Compound  Case  Theory  Remark  Initial-state ΔBE(Al 2p) vs. defect-free crystal (single atom at r = 2.4 Å from defect center) [eV]  Initial-state Al 2p BE shift vs. pristine bulk (one atom at 2.7 Å from the defect center, lower-valued of 2 distinct environments there) [eV]  Initial-state Al 2p core-level binding energy shift relative to the pristine crystal for an atom 2.7 Å from the defect center (higher value of 2 inequivalent site types at that distance) [eV]  Initial-state ΔBE(Al 2p) vs. defect-free crystal (single atom at r = 3.1 Å from defect center) [eV]  Initial-state ΔBE(Al 2p) vs. defect-free crystal (single atom at r = 3.3 Å from defect center) [eV]  Initial-state ΔBE(Al 2p) vs. defect-free crystal (single atom at r = 3.9 Å from defect center) [eV]
2H-aluminium nitride  complex formed by yttrium substituting for aluminum and the nitrogen self-interstitial, charge +3  r²SCAN  such values missed their lab check, which had only other elements; an unsure alignment  1.71  1.68  2.06  1.08  1.57  1.69